Computed values

Crystal	Space group	Theory	Remark	Enthalpy of formation [eV atom⁻¹]
SrPdCuGe2	I-4m2, no. 119	PBEsol	-	-0.56
YGaCu2Te4	P2/m, no. 10	AM05	doubtful: it includes the strain energy of another functional's geometry	-0.42